{"compound": "In₄Ga₃Sb₇", "space_group": "R3m", "method": "PET-OMAD-S (machine-learned potential)", "min. optical phonon freq. at Γ (imag. as negative) [cm-1]": 21.76, "average κL at 300 K [W m-1 K-1]": 7.383, "in-plane (⊥ c) lattice thermal conductivity at 300 K [W m-1 K-1]": 7.969, "lattice thermal conductivity κL along c at 300 K [W m-1 K-1]": 6.211, "mean phonon thermal conductivity κph at 300 K, excluding phonon-isotope scattering [W m-1 K-1]": 7.435}
{"compound": "BaGa₂SiN₄", "space_group": "I4̄2m", "method": "r2SCAN", "V/N [Å^3/atom]": 13.0}
{"compound": "Ba₂CaSrTaNbO₉", "space_group": "P3m1", "method": "MACE-MPA-0 (machine-learned potential)", "highest Γ-point phonon frequency of the simulation cell [cm-1]": 829.1}
{"compound": "TaNi", "space_group": "P4/nmm", "method": "HSE06", "formation enthalpy [eV atom⁻¹]": -0.26}
{"compound": "K₂HgBr₂Cl₂", "space_group": "C2/m", "method": "PET-OMat-S+D3(BJ) (machine-learned potential)", "highest Γ-point phonon frequency of the simulation cell [cm-1]": 247.3}
{"compound": "InGaN2", "space_group": "P3m1", "system": "-3% uniaxial strain along [0001]", "method": "PBEsol", "E_strain [meV atom⁻¹]": 9.963, "uniaxial normal stress (compression negative) [GPa]": -7.477}
{"compound": "iridarsenite (IrAs2)", "space_group": "P21/c", "method": "HSE06", "calculated min. direct gap [eV]": 1.561}
{"compound": "BaSrCdF₆", "space_group": "Imm2", "method": "GAM", "one-third of the trace of the high-frequency dielectric tensor": 2.392, "n_avg (long-wavelength limit, mean over directions)": 1.547}
{"compound": "HfZrNbTe₆", "space_group": "P3m1", "system": "under biaxial strain of -1.6% in the (0001) plane", "method": "r²SCAN+SOC", "D(E) averaged from about 0.2 eV below to about 0.2 eV above EF [states/eV per atom]": 0.445}
{"compound": "LaScTa2O8", "space_group": "C2", "system": "-3% biaxial strain in the (100) plane", "method": "PBEsol", "min. optical phonon freq. at Γ (imag. as negative) [cm-1]": 84.18, "one-third of the trace of the high-frequency dielectric tensor": 5.184, "n_avg (long-wavelength limit, mean over directions)": 2.277}
{"compound": "NbTa₂Ru₃", "space_group": "Cmmm", "method": "HSE06", "formation enthalpy [eV atom⁻¹]": -0.38}
{"compound": "MnFePt4Ni4", "space_group": "P2/m", "method": "SevenNet-0 (machine-learned potential)", "remark": "not the ground state", "highest Γ-point phonon frequency of the simulation cell [cm-1]": 320.5, "mixing enthalpy with respect to R3̄m FePt₂Ni₂ and R3̄m MnPt₂Ni₂ [meV atom⁻¹]": 6.019}